[harmonic transition-state theory on optB88-vdW//rev-vdW-DF2] dissociation of adsorbed SiHF2 into adsorbed SiHF and F on Rh(111) (remark: the same calculation in rev-vdW-DF2 missed its lab check on barriers): base-10 logarithm of the forward reaction rate constant in s⁻¹ at 200 °C = -0.8, base-10 logarithm of the forward reaction rate constant in s⁻¹ at 300 °C = 1.5, base-10 logarithm of the forward reaction rate constant in s⁻¹ at 400 °C = 3.2, log10 of the reverse rate coefficient in s⁻¹ per surface site at 300 °C, for unit coverages of the reacting species = 10.1
[PBEsol on r2SCAN geometries] scandium trialuminide (Pm-3m), Hf substituting for Al at the (111) coherent twin boundary (remark: not checked against measurements): ΔE_seg (site adjacent to the fault plane, nearest position, negative = segregation favored) = 0.028 eV, segregation energy at the lowest-energy site near the fault (negative = bound) = -0.092 eV
[transition-state theory on r2SCAN+rVV10] amorphous SiBCN network in which 8% of the atoms are hydrogen (simulation cell Si28B24N54C8H10), reaction B-C + NH3 → B-NH2 + H-C of one molecule with one B-C bond, at one 1.55 Å bond taken as typical, where the attacked boron bonds to 2 N and 1 C and the departing carbon to 2 B and 2 Si, making angles of 99°, 111° and 118° with the bond (remark: not checked against measurements; the glass is a bond-switching model; other bonds change too; this glass's gap and easiest reactions may be those of defects; no tunnelling or back reaction): base-10 logarithm of the per-bond reaction rate in s⁻¹ under equilibrium with the gas phase (p = 1 bar, T = 400 °C) = -7.6, base-10 logarithm of the per-bond reaction rate in s⁻¹ under equilibrium with the gas phase (p = 1 bar, T = 900 °C) = -1.8
[rev-vdW-DF2] CO adsorbed on Al-terminated RuAl(100) precovered with 5.6 C per nm², 1.07 nm² cell (remark: the surface itself rearranges): nearest-neighbour C_ads–Ru_surf distance = 1.84 Å, C–O bond length in the adsorbate = 1.18 Å
[r2SCAN ΔSCF on HSE06 geometries] amorphous Al2O3 on cubic bixbyite In2O3(001), In atom (bonded to 5 O at 2.08 to 2.25 Å; 2.5 Å from the defect's centre; 0.7 Å into the bixbyite In2O3 from the interface) at an O vacancy with added 2 F (charge 0; 0.8 Å into the amorphous Al2O3 from the interface) in a stack (remark: atoms' shifts narrowly missed their lab check; one small model of the interface; includes a wider rearrangement of the stack): EB(In 3d, with defect) − EB(In 3d, same atom without defect) = 0.36 eV
[HSE06 hybrid DFT] monoclinic hafnia, Y substitutional on Hf, net charge -1 e: distance between Y and its 2 nearest O neighbours = 2.15 Å, stretching force constant between yttrium and each of its 2 nearest oxygen atoms = 6.5 eV/Å², d(Y–O) for the 3rd nearest O atom = 2.23 Å, Y–O bond-stretching force constant k (3rd closest O atom) = 4.8 eV/Å², separation between yttrium and its 4th closest neighboring oxygen atom = 2.26 Å, bond-stretching force constant k between Y and its 4th closest O atom = 3.4 eV/Å²
[RPBE] Σ9 (552)/(-1-12)[1-10] asymmetric tilt grain boundary in CsCl-type RhAl (remark: not checked against measurements): EGB = 1.423 J/m²
[ωB97M-V//ωB97X-D3(BJ)] gaseous TeF3, name: tellurium trifluoride: adiabatic electron affinity (AEA) = 3.03 eV
[vdW-DF2] ZrCp(NMe2)3 adsorbed on bare Mo(110), coverage 0.89 per nm², intact (remark: the same calculation in r2SCAN+rVV10 missed its lab check): adsorption energy (negative if bound) = -1.58 eV
[LAK ΔSCF on r2SCAN geometries] a-InGaZnO4 (cooling rate 270 K/ps), Ga atom (neighbours O at 1.82, 1.86, 1.89 and 1.93 Å; nearest metal Zn at 3.27 Å; 2.43 Å from the defect) at interstitial H (charge +1; as a hydroxyl; nearest metals Ga at 2.4 Å, In at 2.6 Å, In at 2.8 Å, Zn at 2.9 Å and Ga at 3.1 Å) (remark: not checked against measurements; a learned potential made the glass; without the cell's charged background, about 0.2 eV higher per unit of positive charge): Ga 2p BE shift vs. mean Ga BE of the defect-free film = 0.29 eV
[r2SCAN + T-matrix and Boltzmann transport] 4H-silicon carbide, Mo substitutional on C, 4H polytype, hexagonal C site, charge state +2, Mo relaxed off-center, resembling a vacancy-interstitial pair, free-carrier scattering neglected, defect concentration 1×10²⁰ cm⁻³ (remark: this method missed its lab check on dopants that give free carriers; the defect's scattering is probably a little low): mode-averaged phonon-defect scattering rate at ν = 2 THz = 1.9 ns⁻¹, mode-averaged phonon-defect scattering rate at ν = 3 THz = 110 ns⁻¹, mode-averaged phonon-defect scattering rate at ν = 4 THz = 59 ns⁻¹, mode-averaged phonon-defect scattering rate at ν = 6 THz = 240 ns⁻¹, mode-averaged phonon-defect scattering rate at ν = 8 THz = 240 ns⁻¹, mode-averaged phonon-defect scattering rate at ν = 12 THz = 190 ns⁻¹
[scalar-relativistic LDA] Na + Cd system (two neutral atoms in free space), head-on approach along the lowest potential curve found, at the stated c.m. energy (remark: not checked against measurements): internuclear separation at closest approach for E = 1000 eV = 0.505 Å, internuclear separation at closest approach for E = 3000 eV = 0.3348 Å
[DFT-LDA] cation-codoped polar orthorhombic HfO2 containing La (6.25% of cation sites) and Ta (6.25% of cation sites), σ = 0, Hf28La2Ta2O64 SQS (one configuration), homogeneous P reversal through Pbcm, O anions traversing the metal planes (remark: the same calculation in r2SCAN+rVV10 missed its lab check; real films switch at far lower fields): ideal coercive field from the steepest point of the switching energy profile, forward = 18.8 MV/cm, intrinsic coercive field from the maximum slope of the switching path, backward = 18.1 MV/cm
[ωB97M-V//r2SCAN+rVV10] SiMe3(NHSiMe3) adsorbed on Si(111), with one CH3 on each top Si atom, coverage 0.87 per nm², intact (remark: not checked against measurements): adsorption energy (negative if bound) = -0.50 eV
[HISS] stack of amorphous Al2O3 on β-Ga2O3(-201), interface-1 (remark: one small model of the interface; the same calculation in HSE06 missed its lab check): valence band offset (VBM of β-Ga2O3 less that of amorphous Al2O3) = -0.74 eV, conduction band offset (CBM of amorphous Al2O3 less that of β-Ga2O3) = 1.90 eV
[r2SCAN+rVV10] wurtzite Al0.75Y0.25N(0001) capacitor with short-circuited Cu(111) electrodes, 8 cation planes thick, ordered alloy with zigzag chains of the rarer cation, fcc Cu strained to fit the film, abrupt single-domain model, at the interface that the polarization points toward (remark: not checked against measurements): distance between the film's outermost cation plane and the first electrode plane = 2.39 Å, rumpling of the electrode's first atomic plane = 0.51 Å, areal Bader charge density of the nearer half of the electrode = -4.51 e/nm², Bader atomic charge averaged over the film's outermost N atoms = -2.27 e, furthest extent of the film's nitrogen beyond its last cation layer towards the electrode = -0.31 Å
[transition-state theory on r2SCAN+rVV10] bare W(110), reaction Hf(MeCp)2Me(OMe) → Hf(MeCp)2(OMe)* + Me* (Hf(MeCp)2Me(OMe) = methoxo(methyl)bis(methylcyclopentadienyl)hafnium) at a full inhibitor layer of butanal (bound by butanal → C4H7O* + ½ H2; 4.0 per nm²), 1.48 nm² cell, gas at 10 Pa (remark: not checked against measurements; an unconfirmed saddle; the product can fall back, so it assumes a further step that takes 1 s; with estimated vibrations): log10 of the net rate per site in s⁻¹ at 150 °C, ignoring competing reactions = -29.9, log10 of the net rate per site in s⁻¹ at 250 °C, ignoring competing reactions = -27.5, log10 of the net rate per site in s⁻¹ at 350 °C, ignoring competing reactions = -25.8
[harmonic transition-state theory on optB88-vdW//rev-vdW-DF2] elementary step Ni(PF3)* → Ni* + PF3* on the Si-terminated NiSi2(111) slab (remark: the same calculation in rev-vdW-DF2 missed its lab check on barriers): base-10 logarithm of the forward reaction rate constant in s⁻¹ at 200 °C = 2.0, base-10 logarithm of the forward reaction rate constant in s⁻¹ at 300 °C = 4.1, base-10 logarithm of the forward reaction rate constant in s⁻¹ at 400 °C = 5.5, log10 of the reverse rate coefficient in s⁻¹ per surface site at 300 °C, for unit coverages of the reacting species = 11.7
[r2SCAN on HSE06 geometries] alpha-quartz silicon dioxide, C substitutional on O next to interstitial F, charge 0, spin 1/2, about C1 symmetry, nucleus: O with 2 Si at 1.61 to 1.62 Å, 2.79 Å from the atom with the most spin: CQ(¹⁷O) = -5.05 MHz, integrated spin magnetization in the atom's Voronoi volume = 0.019 electrons
[r2SCAN+rVV10 with spin–orbit coupling] adatom of Se on free-standing monolayer WSe2 (2H) under 2% biaxial compression (remark: such values missed their lab check): (0/−1) charge transition level above the VBM = 1.64 eV, (0/−1) charge transition level below the CBM = -0.22 eV, CTL (0/-1) w.r.t. vacuum = -3.39 eV
[r2SCAN-D4//ωB97X-D3(BJ)] the reactant complex of the gas-phase abstraction RuCl2(CO)3 + H → RuCl(CO)3 + HCl, doublet (remark: not checked against measurements): enthalpy relative to the separated reactants at 298 K = -121.0 kJ mol⁻¹
[rev-vdW-DF2] OH overlayer on ZrSi2(021) (Si termination, c < a < b), lateral cell area: 0.92 nm² (remark: not checked against measurements; the surface itself rearranges; at best metastable in rev-vdW-DF2): integral formation energy per adsorbate at 13.1 nm⁻², H2O(g)/H2(g) references = -1.20 eV
[HSE06 hybrid DFT] monoclinic zirconium dioxide, C substitutional on O next to the O vacancy, charge +1, spin 1/2, on the O site with 4 Zr at a mean 2.21 Å and the O site with 3 Zr at a mean 2.09 Å, about C1 symmetry, nucleus: Zr with 6 O at 2.07 to 2.24 Å and 1 C at 2.38 Å, 2.38 Å from the atom with the most spin (remark: this charge is never the stable one; the isotropic part is numerically unsure by about 3 MHz; the isotropic part lacks core polarization): isotropic ⁹¹Zr HFCC = -54.2 MHz
[ωB97M-V//ωB97X-D3(BJ)] gaseous Mo(acac)2, name: bis(acetylacetonato)molybdenum (remark: a ground state's spin is unsure): Mo 4d weight in the excess-electron MO of the rearranged anion = 73 %, O 2p weight in the excess-electron MO of the rearranged anion = 20 %, r_rms of the excess-electron orbital (rearranged anion) = 1.5 Å
[LAK on r2SCAN geometries] amorphous Ga-Zn oxide (Ga:Zn = 1:2), Ga atom (neighbours O at 1.87, 1.93, 1.97, 2.00 and 2.02 Å; nearest metal Ga at 2.80 Å; 5.02 Å from the defect) at an O vacancy (charge +1; the missing O was bonded to 4 Zn; nearest metals Zn at 1.7 Å, Zn at 1.7 Å, Zn at 2.2 Å, Zn at 3.2 Å and Zn at 3.3 Å) (remark: not checked against measurements; a learned potential made the glass; the structure isn't a minimum in HSE06; the isotropic part lacks core polarization; this form is never the stable one in HSE06): ⁶⁹Ga isotropic hyperfine coupling constant = 43.6 MHz, ⁶⁹Ga hyperfine tensor eigenvalue closest to zero = 41.1 MHz, principal ⁶⁹Ga HFCC (middle in magnitude) = 41.5 MHz, largest-magnitude principal value of the ⁶⁹Ga hyperfine tensor = 48.1 MHz
[LC-ωPBE-D3(BJ)/SMD//B3LYP-D4 with no outer waters] the aqueous conversion of [Sr(C2H4NO2)(H2O)7]⁺ (dodecahedral, singlet, ligand bound by 1 carboxyl O) to [Sr(C2H4NO2)(H2O)5]⁺ (pentagonal bipyramidal, singlet, ligand bound by 1 amine N and 1 carboxyl O), balanced by liquid water; ligand, in any protonation state: glycinate (remark: not checked against measurements): standard ΔG at 25 °C = -4.9 kJ mol⁻¹
[rev-vdW-DF2//r2SCAN+rVV10] a-Al2O3 (7.2 OH/nm²), reaction MoCl5 → MoCl4* + Cl* at a full inhibitor layer of iodoethane (bound by EtI + H* → C2H5* + HI; 4.5 per nm²), less one molecule per cell,, slab cell with a surface area of 1.11 nm² (remark: not checked against measurements; a higher saddle may lie on the way; an unconfirmed saddle; one patch of a glass that a learned potential made; the slab has a lower form): transition-state energy referenced to the reactants at infinite separation = -0.17 eV, transition-state energy relative to the adsorbed state = 0.44 eV, ETS(inhibited) − ETS(uninhibited), each at its best site = 1.24 eV
[rev-vdW-DF2] cyclo[C(CH2CH3)(SiCl2)CHCHCHCH] adsorbed on Ni-terminated δ-Ni2Si(100) (axes b < a < c) (remark: this method missed its lab check): ΔEf [CH4(g)/SiH4(g)/HCl(g)/H2(g) reference] = 2.60 eV
[ωB97M-V//ωB97X-D3(BJ)] gaseous Rh(CO)2(NO), name: dicarbonyl(nitrosyl)rhodium: energy of the relaxed cation relative to the cation at the neutral geometry = -0.72 eV, anion relaxation energy (E_relaxed − E_neutral geometry) = -0.27 eV
[transition-state theory on optB88-vdW//r2SCAN+rVV10 (no better than guessing on published processes)] bare TiN(100) against amorphous SiO2 terminated by 4.1 OH per nm², initial uptake of bis(cyclopentadienyl)ruthenium after the inhibitor butanal (100 Pa; a layer with a one-molecule gap in each cell wherever it stays), precursor partial pressure 10 Pa (remark: r2SCAN+rVV10 missed its lab check on sticking probabilities; first steps on ideal surfaces, not a film's selectivity; one patch of a glass that a learned potential made; the limits are for a further step that takes 1 s or no time; the slab has a lower form; this approach missed its lab check on selectivity; uptake on TiN(100) is rough): lower bound of log10 of the TiN(100)-to-SiO2 uptake-rate ratio at 150 °C = -21.5, lower bound of log10 of the TiN(100)-to-SiO2 uptake-rate ratio at 250 °C = -18.3, lower bound of log10 of the TiN(100)-to-SiO2 uptake-rate ratio at 350 °C = -17.4, log10 of the TiN(100)/SiO2 uptake rate ratio, upper limit, at 150 °C = -19.4, log10 of the TiN(100)/SiO2 uptake rate ratio, upper limit, at 250 °C = -16.5, log10 of the TiN(100)/SiO2 uptake rate ratio, upper limit, at 350 °C = -14.5
[r2SCAN on r2SCAN+rVV10 geometries] pristine Cu(111), surface Cu atom (bonded to 9 Cu, and to C and Ru of the adsorbate; 0.1 Å above the adsorbate-free surface's top heavy atom; one of 2 alike) beside reacted tricarbonyl(1,3-cyclohexadiene)ruthenium (split into C8H8O2Ru (on Cu) and CO (on Cu)), adsorbed at a surface density of 1.14 × 10¹⁴ per cm² (remark: other products may be lower): atoms-in-molecules (AIM) charge on Cu in the ground state = 0.07 e, Bader charge on core-ionised Cu, counting the hole's positive charge = 0.58 e, CLS_max − CLS_min for Cu 2p3/2 over like atoms (initial state) = 0.07 eV
[transition-state theory on rev-vdW-DF2//r2SCAN+rVV10] bare Ru(0001) surface, bis(ethylcyclopentadienyl)ruthenium adsorbed on a full inhibitor layer of benzenethiol (bound by PhSH → C6H5* + S* + ½ H2; 1.9 per nm²), 10 Pa gas pressure, 1.57 nm² cell (remark: not checked against measurements; with estimated vibrations): log10 of the equilibrium site occupancy (fraction of sites) by the intact molecule at 250 °C, neglecting reactions = -7.8